complex formation equilibrium [Ce(H<sub>2</sub>O)<sub>8</sub>]³⁺ + C<sub>2</sub>O<sub>4</sub>²⁻ ⇄ [Ce(C<sub>2</sub>O<sub>4</sub>)(H<sub>2</sub>O)<sub>6</sub>]⁺ + 2 H<sub>2</sub>O in aqueous medium, ligand, in any protonation state: oxalate by ωB97M-V/SMD//B3LYP-D4 with no outer waters (remark: this method missed its lab check; the method's mean absolute error on like measurements is 8.1 log units) → log10 of the stability constant at 25 °C 14.3, ΔG°_rxn(25 °C) -81.6 kJ/mol